Calculated properties

With LAK on r²SCAN geometries, we obtain for 4H-SiC (space group P6₃mc) in which Bi replaces 6.25% of the C atoms (3.0×10²¹ cm⁻³) (ordered array of neutral impurities on hexagonal (h) sites, 4 nearest-neighbor Si, pure host's r2SCAN lattice, local symmetry 3m, spin-orbit coupling neglected) (remark: not checked against measurements; another form is close in energy, and other methods may prefer it; the valence band edge is ill-defined) a calculated mean energy of the majority-spin Bi p level in the gap (above the valence band edge) of 0.29 eV, a calculated bottom of the majority-spin Bi p level in the gap (above the valence band edge) of 0.020 eV, a calculated top of the majority-spin Bi p level in the gap (above the valence band edge) of 0.58 eV, an in-gap Bi p-level filling (majority spin) of 100 % and a share on Bi of the majority-spin Bi p level in the gap of 34 %.

Calculations on the nearest metal to an H on metal at an O vacancy holding one H (charge -1; with two electrons trapped on metals) in amorphous indium-gallium oxide (3:1 In:Ga) with DFT-r2SCAN (remark: such values missed their lab check; a learned potential made the glass; most sites may ionize in a larger cell; some sites include a lasting rearrangement of the glass; most sites are probably less stable than at charge +1) yield a mean abs(C_Q) of ⁷¹Ga for 5 sites with Ga as that atom of 16.2 MHz, a smallest magnitude of the ⁷¹Ga quadrupole coupling constant C_Q over 5 sites where the metal is Ga of 10.7 MHz, a largest absolute ⁷¹Ga NQCC (C_Q) across 5 sites where that atom is Ga of 22.8 MHz and a std. dev. (1σ) of abs(C_Q) for ⁷¹Ga over 5 sites where the atom is Ga of 4.4 MHz.

With r²SCAN-D4//ωB97X-D3(BJ), we obtain for the dissociative (e,2e) ionization of gas-phase La(SH)3 to SH⁺ and neutral La(SH)2 (remark: not checked against measurements) a thermochemical threshold at 0 K of 14.34 eV.

Calculations on an O atom (bonded to 3 In and 1 Ga; 2.87 Å from the defect) at interstitial H (charge -1; as H on metal; nearest metals In at 1.8 Å, In at 2.2 Å, Ga at 2.3 Å, In at 2.6 Å and Ga at 3.5 Å) in amorphous indium-gallium oxide (2:1 In:Ga) with LAK on r²SCAN geometries (remark: such values missed their lab check; a learned potential made the glass; usually not the lowest form at this charge) yield a ¹⁷O quadrupole coupling C_Q (eQV_zz/h) of 3.19 MHz.